{"compound": "Mn5CdCl12", "space_group": "C2/m, #12", "method": "r2SCAN+U+rVV10", "formation energy relative to the convex hull [meV atom⁻¹]": 2, "mass per unit volume [g/cm^3]": 3.24}